KGaBr3 (C2/m), cell parameters taken from RbGaBr3 / vdW-DF3-opt1 / calculated band gap: 2.92 eV
Rb2CaMgSb2 (P-4m2) / PET-OMat-S (machine-learned potential) / elastic constant C44: 9.08 GPa / Poisson's ratio νH in the Hill approximation: 0.250 / longitudinal acoustic velocity (polycrystalline average): 3.141 km s⁻¹ / transverse elastic wave velocity in the polycrystal: 1.814 km s⁻¹ / Debye characteristic temperature from elastic data: 178.2 K
CsAlSe3 (Cc) / DFT-PBEsol / enthalpy of formation: -0.90 eV per atom
Nb8Ni3Ru (C2/m) / DFT-PBEsol / enthalpy of formation: -0.09 eV per atom
InGa2AlAs4 (P3m1) / r2SCAN+D3(BJ) / calculated band gap: 0.69 eV
Sn5Ge2Si3 (Imm2), -0.8% biaxial strain in the (100) plane / HISS / volume: 26.8 A^3/atom
Mg5SSe4 (R3m) / DD-RSH-CAM / calculated band gap: 4.47 eV
YWN3 (R3c), -2% uniaxial strain along [11-20] / DFT-r2SCAN / total (electronic + ionic) dielectric constant: 72.3